Computed values

CH3CCH(a) → CH3CC(a) + H(a) on the Ru(0001) facet by RPBE//rev-vdW-DF2 (remark: not checked against measurements) → ΔEr (each adsorbed species calculated separately) -0.08 eV